Simulation summary

| Formula | Case | Method | Remark | Free-energy increase ΔG at 25 °C between the two states identified by ωB97M-V as setting the barrier [kJ mol⁻¹] |
|---|---|---|---|---|
| Si–O bond cleavage in Si(OH)F2-OSi(OH)3 (SiO2 cluster model) by HF with H3PO4 in aqueous solution | 3 additional explicit water molecules, 1 M preassociated etchant, associative pathway | B3LYP-D4/C-PCM | this method missed its lab check | 29.7 |